First-principles data

r2SCAN+rVV10, averaged at 300 K predicts that Tl3In(SO4)4F4 (P-1) has an average effective mass of holes of 5.80 m₀.

r2SCAN, averaged at 300 K, over all directions predicts that Li2CdGeS4 (I-4) has an average effective mass of holes of 1.52 m₀.

r2SCAN+rVV10, without spin-orbit coupling, averaged at 300 K, over all directions predicts that MgO (Fm-3m) has an average effective mass of holes of 2.22 m₀.

r2SCAN+rVV10, without spin-orbit coupling, averaged at 300 K, over all directions predicts that K2TeO3 (P-3) has an average effective mass of holes of 2.87 m₀.

r2SCAN+rVV10, averaged at 300 K predicts that Sn(SO4)F2 (P2_1/c) has an average effective mass of holes of 7.34 m₀.

r2SCAN+rVV10, without spin-orbit coupling, averaged at 300 K, over all directions predicts that KSrBi(BO3)2 (P2_1/m) has an average effective mass of holes of 1.83 m₀.

r2SCAN+rVV10, averaged at 300 K gives Cd(OH)Cl (R3m) an average effective mass of holes of 2.82 m₀.

r2SCAN, averaged at 300 K, over all directions gives LiMgZnAlS4 (Pc) an average effective mass of holes of 1.80 m₀.

r2SCAN+rVV10, without spin-orbit coupling, averaged at 300 K, over all directions predicts that CsPrTeBr2 (Pnma) has an average effective mass of holes of 1.61 m₀.

r2SCAN, averaged at 300 K, over all directions gives Li2MgC3 (P-4n2) an average effective mass of holes of 0.73 m₀.

r2SCAN+rVV10, without spin-orbit coupling, averaged at 300 K, over all directions predicts that BaIn2Te4 (Cccm) has an average effective mass of holes of 0.51 m₀.

r2SCAN+rVV10, without spin-orbit coupling, averaged at 300 K, over all directions gives NaAlS2 (R-3m) an average effective mass of holes of 1.17 m₀.